First-principles data

At the PBE level, ordered In₀.₅Ga₀.₅As (11-20) (R3m) (film 4.2 angstroms in thickness) shows an ionisation energy of 5.18 eV.